Computed values

formula  space group  method  remark  electronic heat capacity coefficient γ_el (r2SCAN functional) [mJ/(mol K²)]
Sm3Bi7  Immm  r²SCAN with the coupling to phonons  -  23.89
HfTa₃Ir₄Sn₄  P4̄3m  r²SCAN with the coupling to phonons  -  35.40
Th₅Sn₃B  P6₃/mcm  r²SCAN with the coupling to phonons  -  28.46
rock-salt ScSe  Fm3̄m  r²SCAN with the coupling to phonons  -  6.94
Sc₆AsSe₅  C2/m  r²SCAN with the coupling to phonons  -  19.90
LiMo4N5  R3m  r²SCAN with the coupling to phonons  -  22.65
ScAl₂  P6₃/mmc  r²SCAN with the coupling to phonons  -  4.79
LaNiGa₂  C2/m  r²SCAN with the coupling to phonons  -  11.81
ZrAsTe  P4/nmm  r²SCAN with the coupling to phonons  relaxed again to a c axis 7% longer than its try's  2.47
Tb₂ScSe₃  P3̄m1  r²SCAN with the coupling to phonons  -  14.63
Zr₆TiN₆H₂  R3̄m  r²SCAN with the coupling to phonons  -  19.08
BaPr₂Se₃  P3̄m1  r²SCAN with the coupling to phonons  -  7.89
Cu₆GeAs  Fm3̄m  r²SCAN with the coupling to phonons  -  7.88
HfTa₂Nb₅  R3̄m  r²SCAN with the coupling to phonons  -  52.72
Tm₄S₃  R3̄m  r²SCAN with the coupling to phonons  -  8.61
Mo₃C₂  C2/m  r²SCAN with the coupling to phonons  -  15.96